First-principles data

HSE run on YAu₃Ga₂(100) slab in No. 12, 22.9 Å thick layer finished: near-Fermi-level density of states (DOS, window half-width ≈ 0.2 eV) = 0.292 states/eV per atom
GGA-PBEsol run on HfMo₂N₃(10-10) slab in No. 182, 4.3 Å thick layer finished: near-Fermi-level density of states (DOS, window half-width ≈ 0.2 eV) = 0.648 states/eV per atom
LDA run on Pu₂Ni₂Sn(100) slab in No. 127, 10.6 Å thick layer (remark: not the ground state) finished: near-Fermi-level density of states (DOS, window half-width ≈ 0.2 eV) = 3.523 states/eV per atom, spin polarization near E_F = 86.37 %, largest single-site spin moment (m_max) = 4.930 μ_B
r²SCAN run on MnAu₄Ag(110) slab in No. 123, 9.5 Å thick layer (remark: not the ground state) finished: near-Fermi-level density of states (DOS, window half-width ≈ 0.2 eV) = 0.396 states/eV per atom, spin polarization near E_F = -12.91 %, largest single-site spin moment (m_max) = 4.473 μ_B
r2SCAN+SOC run on YRh₂Sn(100) slab in No. 139, 11.1 Å thick layer finished: near-Fermi-level density of states (DOS, window half-width ≈ 0.2 eV) = 0.388 states/eV per atom
HISS run on MgCu₂(10-10) slab in No. 194, 4.3 Å thick layer (remark: doubtful) finished: near-Fermi-level density of states (DOS, window half-width ≈ 0.2 eV) = 0.288 states/eV per atom
r²SCAN run on Sr2AuCu in P21/m, (100) surface, 11.5 Å film finished: near-Fermi-level density of states (DOS, window half-width ≈ 0.2 eV) = 0.462 states/eV per atom
r²SCAN run on MnNi4Ge in C2/m, (100) surface, 3.7 Å film (remark: doubtful) finished: near-Fermi-level density of states (DOS, window half-width ≈ 0.2 eV) = 0.620 states/eV per atom